Simulation summary

NbLi2NaO4 (P3121) | HSE | computed energy gap: 6.23 eV
CdNi2Mg5Sm2 (C2/m) | r²SCAN (remark: 4f levels left out) | computed energy gap: 0.00 eV